hydroxylated m-HfO2(-111) with terminal and bridging OH coverages of 2.3 and 2.3 nm⁻², Cl atom (bonded to Cl, and to Hf of the surface) of intact adsorbed Cl2, adsorbed at an areal density of 0.76/nm² by r2SCAN ΔSCF on r2SCAN+rVV10 geometries (remark: not checked against measurements; less sure, as electrons probably drifted into a level that the hole pulls down) → core-level Cl 2p3/2 binding-energy shift (relative to Cl bonded to Cl in gaseous Cl2) -2.35 eV, final-state (screening) part of the Cl 2p3/2 shift (relative to Cl bonded to Cl in gaseous Cl2) -2.22 eV
the reaction Ni(CO)* → Ni* + CO* on Ni(111) by rev-vdW-DF2 (remark: this method missed its lab check; the saddle has no imaginary mode on a rigid slab) → activation barrier from the adsorbed reactant 0.09 eV
reaction Ti(N(CH3)2)(Cp)* → Ti(Cp)* + N(CH3)2* on N/Ti-terminated TiN(100) by harmonic transition-state theory on optB88-vdW//rev-vdW-DF2 (remark: the same calculation in rev-vdW-DF2 missed its lab check on barriers; the saddle has no imaginary mode on a rigid slab) → log10 of the forward rate constant in s⁻¹ (200 °C) -5.1, log10 of the forward rate constant in s⁻¹ (300 °C) -1.9, log10 of the forward rate constant in s⁻¹ (400 °C) 0.4, log10 of the backward rate constant in s⁻¹ (300 °C, per site at unit coverages) 10.1
the third intermediate in the aqueous cleavage of the Si-O bond of SiF3-OSi(NH2)3 (a cluster model of silicon oxynitride) by acid hydrolysis with H3O⁺, 3 further explicit waters, etchant at 1 mol/L, associative path; at this point: adduct by B3LYP-D4/C-PCM → Si-O distance (bond to the leaving group) 1.960 Å